First-principles data

Compound	Symmetry	Theory	Single-crystal elastic constant C44 [GPa]	Hill-averaged Poisson ratio	Longitudinal sound velocity v_l (polycrystalline) [km s⁻¹]	v_t (polycrystal) [km s⁻¹]	Debye temperature from elastic wave velocities [K]
CaZnPH	R-3m	MACE-MPA-0+D3(BJ) (machine-learned potential)	52.51	0.199	6.129	3.756	488.1
IrAl2	Fm-3m, cubic	PBEsol	45.52	0.370	5.016	2.277	299.4
SmCoGa	P4/nmm, tetragonal	PET-OMat-S (machine-learned potential)	14.65	0.304	3.374	1.790	220.1
RuCo3Ni	R3m, rhombohedral	PET-OMat-S (machine-learned potential)	92.09	0.276	5.920	3.291	481.7